Calculated properties

Crystal & Case & Method & Remark & Result \\
\hline
gaseous ZnH(OEt)⁺ & doublet, cation of: ethoxohydridozinc & ωB97X-D3(BJ) & - & Zn–H distance (center to ligand) 1.502 Å; Zn-O internuclear distance 1.929 Å; hydrogen–zinc–oxygen angle 179 deg \\
gaseous ZnHI & - & PBE0-D3(BJ) & - & distance from the central Zn to the ligand H atom 1.514 Å; distance from the central Zn to the ligand I atom 2.408 Å; intrinsic atomic orbital charge on the central Zn 1.09 e; atoms-in-molecules (AIM) charge of the central Zn atom 0.76 e \\
gaseous ZnH(NiPr2)⁻ & doublet, anion of: (diisopropylamido)hydridozinc & ωB97X-D3(BJ) & the ion is at best metastable & Zn–H distance (center to ligand) 1.634 Å; Zn-N internuclear distance 1.951 Å; hydrogen–zinc–nitrogen angle 122 deg \\